According to HSE06, Ca2ZnBiSb (Pmmn) has a theoretical least direct gap of 0.30 eV, a theoretical band gap with spin-orbit coupling of 0.17 eV and a theoretical least direct gap with spin-orbit coupling of 0.26 eV.